crystal	space group	case	method	remark	result	experimental value
CuAu-ordered GaAlAs₂	P4̄m2, #115	Cr_Al defect, ordered alloy	DD-RSH-CAM	less sure for a partly filled d or f shell; this method missed its lab check	charge-state transition level (0/+) referenced to the VBM 0.13 eV; charge-state transition level (0/+) under the CBM 1.90 eV; charge-state transition level (-/0) referenced to the VBM 0.63 eV; charge-state transition level (-/0) under the CBM 1.40 eV	-
4H-SiC	P63mc	Cu on C's site, on the 2a site with 4 Si neighbours at a mean 1.89 Å	DD-RSH-CAM	less sure for a partly filled d or f shell; this method missed its lab check	charge-state transition level (0/+) referenced to the VBM 2.01 eV; charge-state transition level (0/+) under the CBM 1.33 eV; charge-state transition level (-/0) referenced to the VBM 2.72 eV; charge-state transition level (-/0) under the CBM 0.62 eV	-
adatom of H on free-standing monolayer WS2 (2H) under 2% biaxial tension	-	-	r²SCAN+rVV10+SOC	the same atoms are lower as another defect; such values missed their lab check	charge-state transition level (0/+) referenced to the VBM 0.86 eV; charge-state transition level (0/+) under the CBM 0.57 eV; (+1/0) charge transition level relative to the vacuum level -4.93 eV	-
monoclinic hafnium oxide	P2₁/c, #14	K_Hf defect	HSE06	the host's gap may be too narrow	charge-state transition level (0/+) referenced to the VBM 0.42 eV; charge-state transition level (0/+) under the CBM 5.26 eV; charge-state transition level (-/0) referenced to the VBM 1.26 eV; charge-state transition level (-/0) under the CBM 4.42 eV; charge-state transition level (3-/-) referenced to the VBM 1.65 eV; charge-state transition level (3-/-) under the CBM 4.03 eV	-
tetragonal barium titanate	P4mm, #99	Co_Ba defect	HSE06	the perfect host is probably unstable at 0 K; less sure for a partly filled d or f shell; the host's gap is unsure; this method missed its lab check	charge-state transition level (0/+) referenced to the VBM 1.57 eV; charge-state transition level (0/+) under the CBM 1.79 eV	-
alpha-silicon nitride	P31c, #159	Ta_Si defect, substitutional on Wyckoff letter c (multiplicity 6), nitrogen coordination number 4, mean neighbour distance 1.74 Å	r²SCAN with HSE06 band edges	spin-orbit coupling matters here, and is left out; less sure for a partly filled d or f shell; a charge may not be stable; an unsure finite-size correction; the carriers may be the host's own; the host's gap may be too narrow; this method missed its lab check	charge-state transition level (4-/3-) referenced to the VBM 5.96 eV; charge-state transition level (4-/3-) under the CBM 0.17 eV	-
an extra Ga atom in hydrogenated amorphous silicon carbonitride (SiCN:H) with 21% H	-	mean over cells' lowest sites	DD-PBE0 on r²SCAN geometries	not checked against measurements; the glass is a bond-switching model; the guest binds to a flaw of the glass in some cells	charge-state transition level (+/3+) referenced to the VBM 1.11 eV; charge-state transition level (0/+) referenced to the VBM 2.43 eV	-
hexagonal gallium nitride	-	Rhᵢ defect, total magnetic moment 1 μB for q = 0 and 0 μB for q = -1, metastable configuration at q = 0	HISS	this method missed its lab check	charge-state transition level (-/0) referenced to the VBM 3.04 eV; charge-state transition level (-/0) under the CBM 1.02 eV	-
InGaZnO4	P2/m	Al on Ga's site next to a vacancy of O, with its cations ordered, on the O site with 1 Ga + 3 In neighbours at a mean 2.15 Å, net spin 0 μB at charge +2 and 1 μB at charge +1	HISS	one charge is never the lowest (negative U); the pair isn't bound at some charges; this method missed its lab check	charge-state transition level (+/2+) referenced to the VBM 3.61 eV; charge-state transition level (+/2+) under the CBM 0.44 eV	-
cubic zinc selenide	-	Y_Zn defect	DD-RSH-CAM + a hydrogenic model with r²SCAN's band mass	this method missed its lab check	charge-state transition level (0/+) referenced to the VBM 3.06 eV; charge-state transition level (0/+) under the CBM 0.02 eV	-
Zr substitutional at the Mo site of freestanding single-layer 2H-MoS₂	-	-	rev-vdW-DF2	such values missed their lab check	charge-state transition level (2-/-) referenced to the VBM 1.63 eV; charge-state transition level (2-/-) under the CBM 0.09 eV; (-1/-2) charge transition level relative to the vacuum level -4.53 eV	-
Si2N2O	Cmc21	vacancy of N next to a vacancy of Si, in its lowest form at each charge	HSE06	not checked against measurements	charge-state transition level (0/+) referenced to the VBM 0.95 eV; pressure coefficient of ε(+1/0) − EV -2 meV/GPa; d(EC − ET)/dp, +1/0 level 59 meV/GPa	-
cubic indium oxide	-	Wᵢ defect	HSE06	a lower state may be missing; spin-orbit coupling matters here, and is left out; a less sure level; less sure for a partly filled d or f shell; the host's gap may be too narrow; this method missed its lab check	charge-state transition level (4+/5+) referenced to the VBM 1.69 eV; charge-state transition level (4+/5+) under the CBM 0.91 eV	-
adsorbed O atom on an isolated WSe₂ monolayer (2H polytype) with both in-plane lattice constants expanded by 4%	-	-	HSE06	the same atoms are lower as another defect; such values missed their lab check	charge-state transition level (0/+) referenced to the VBM -0.28 eV; charge-state transition level (0/+) under the CBM 1.76 eV; (+1/0) charge transition level relative to the vacuum level -5.87 eV	-
w-aluminum nitride	-	Tc_Al defect, minimum-energy configuration at every charge state	HSE06	not checked against measurements	charge-state transition level (+/2+) referenced to the VBM 1.84 eV; pressure coefficient of ε(+2/+1) − EV -4 meV/GPa; d(EC − ET)/dp, +2/+1 level 48 meV/GPa	-
HZO	P1̄, #2	Taᵢ defect, ordered alloy	r²SCAN with HSE06 band edges	a lower state may be missing; spin-orbit coupling matters here, and is left out; less sure for a partly filled d or f shell; an unsure finite-size correction; the host's gap may be too narrow	charge-state transition level (4+/5+) referenced to the VBM 2.12 eV; charge-state transition level (4+/5+) under the CBM 3.26 eV; charge-state transition level (3+/4+) referenced to the VBM 2.95 eV; charge-state transition level (3+/4+) under the CBM 2.43 eV	-
alpha-quartz silica	P3₂21, #154	As_O defect	DD-RSH-CAM	the host's gap may be too wide; this method missed its lab check	charge-state transition level (2+/3+) referenced to the VBM 3.11 eV; charge-state transition level (2+/3+) under the CBM 7.82 eV; charge-state transition level (-/0) referenced to the VBM 7.28 eV; charge-state transition level (-/0) under the CBM 3.65 eV	-
substitutional N at the O site in a-InGaZnO with In:Ga:Zn = 1:1:4	-	average over sites	r2SCAN	a learned potential made the glass; not checked against measurements, and a related check on crystals missed	charge-state transition level (-/+) referenced to the VBM 0.59 eV	-
extra Ni atom on the surface of free-standing pentagonal monolayer PdSe₂	-	-	rev-vdW-DF2	its spin or shape changed in this method; such values missed their lab check	charge-state transition level (-/0) referenced to the VBM 0.98 eV; charge-state transition level (-/0) under the CBM 0.41 eV; (0/-1) charge transition level relative to the vacuum level -4.62 eV	-
ferroelectric orthorhombic zirconia	-	Cr_Zr defect	HSE06	less sure for a partly filled d or f shell; the host's gap may be too narrow; this method missed its lab check	charge-state transition level (2-/-) referenced to the VBM 4.18 eV; charge-state transition level (2-/-) under the CBM 1.34 eV	-
diamond cubic Si	Fd-3m	Sr on Si's site	DD-RSH-CAM	not converged with the cell's size	charge-state transition level (0/+) referenced to the VBM 0.46 eV; charge-state transition level (0/+) under the CBM 0.62 eV; charge-state transition level (-/0) referenced to the VBM 0.72 eV; charge-state transition level (-/0) under the CBM 0.37 eV	Si (Fd-3m): defect level below the conduction band 0.28 eV (for Sr, donor), defect level below the conduction band 0.62 eV (for Sr, donor)
diamond-cubic Ge	Fd-3m	N on Ge's site, net spin 1 μB at charge 0 and 0 μB at charge -1, in a metastable form at charge 0	HSE06	-	charge-state transition level (-/0) referenced to the VBM 0.36 eV; charge-state transition level (-/0) under the CBM 0.43 eV	-
beta-Ga2O3	C2/m	interstitial O, in its lowest form at each charge	r2SCAN	not checked against measurements	charge-state transition level (0/+) referenced to the VBM 0.64 eV; pressure coefficient of ε(+1/0) − EV -1 meV/GPa; d(EC − ET)/dp, +1/0 level 46 meV/GPa	-
an adatom of Br on free-standing monolayer h-BN	-	-	rev-vdW-DF2	such values missed their lab check	charge-state transition level (-/0) referenced to the VBM 1.85 eV; (0/-1) charge transition level relative to the vacuum level -4.12 eV	-
rocksalt magnesium oxide	-	Pd_Mg defect	G0W0 from r²SCAN + r²SCAN relaxation energies	less sure for a partly filled d or f shell; the host's gap may be too narrow; not converged with the cell's size; not checked against measurements	charge-state transition level (+/2+) referenced to the VBM 2.34 eV	-
B-tantalum pentoxide	-	Bᵢ defect	HSE06	a lower state may be missing; the host's gap is unsure; this method missed its lab check	charge-state transition level (2+/3+) referenced to the VBM 4.16 eV; charge-state transition level (2+/3+) under the CBM 0.60 eV	-
diamond (carbon)	-	Ruᵢ defect	DD-RSH-CAM	a lower state may be missing; not converged with the cell's size; less sure for a partly filled d or f shell; this method missed its lab check	charge-state transition level (+/2+) referenced to the VBM 1.25 eV; charge-state transition level (+/2+) under the CBM 4.31 eV; charge-state transition level (0/+) referenced to the VBM 2.48 eV; charge-state transition level (0/+) under the CBM 3.08 eV; charge-state transition level (-/0) referenced to the VBM 3.80 eV; charge-state transition level (-/0) under the CBM 1.76 eV	-
interstitial C inside the layer in free-standing monolayer 2H-MoSe2	-	-	r²SCAN+rVV10	such values missed their lab check	charge-state transition level (+/2+) referenced to the VBM -0.51 eV; charge-state transition level (+/2+) under the CBM 2.08 eV; (+2/+1) charge transition level relative to the vacuum level -6.09 eV	-
corundum (alumina)	-	C_Al defect	r²SCAN with HSE06 band edges	the host's gap may be too narrow; this method missed its lab check	charge-state transition level (0/+) referenced to the VBM 4.51 eV; charge-state transition level (0/+) under the CBM 3.60 eV; charge-state transition level (-/0) referenced to the VBM 5.55 eV; charge-state transition level (-/0) under the CBM 2.56 eV; charge-state transition level (2-/-) referenced to the VBM 5.87 eV; charge-state transition level (2-/-) under the CBM 2.24 eV	-
hexagonal La2O3	P-3m1	Al on La's site, in its lowest form at each charge	r2SCAN	not checked against measurements	charge-state transition level (0/+) referenced to the VBM 0.08 eV; pressure coefficient of ε(+1/0) − EV 0 meV/GPa; d(EC − ET)/dp, +1/0 level 2 meV/GPa	-
wurtzite beryllium oxide	-	Ta_Be defect	r²SCAN with HSE06 band edges	not converged with the cell's size; spin-orbit coupling matters here, and is left out; less sure for a partly filled d or f shell; a charge may not be stable; an unsure finite-size correction; the host's gap may be too narrow	charge-state transition level (4-/3-) referenced to the VBM 9.41 eV; charge-state transition level (4-/3-) under the CBM 0.15 eV	-
InAl7N8	Cm	W on Al's site, an ordered alloy, on the 4b site with 4 N neighbours at a mean 1.90 Å	r²SCAN with HSE06 band edges	spin-orbit coupling matters here, and is left out; less sure for a partly filled d or f shell; the host's gap may be too narrow	charge-state transition level (+/2+) referenced to the VBM 2.28 eV; charge-state transition level (+/2+) under the CBM 2.25 eV; charge-state transition level (0/+) referenced to the VBM 3.71 eV; charge-state transition level (0/+) under the CBM 0.82 eV	-